Task: estimate the r2SCAN result for tetragonal MgZn4O5 in I4/m, no. 87 (remark: or more).
Answer: smallest splitting between the lowest and next conduction bands near the conduction band minimum 5.00 eV and CB to CB+1 separation ΔE at the CBM k-point 5.00 eV